Simulation summary

| compound | functional | remark | adsorption energy from the free atom (negative if bound) [eV] |
|---|---|---|---|
| a single H adatom on Ru(0001) | RPBE | not checked against measurements | -2.781 |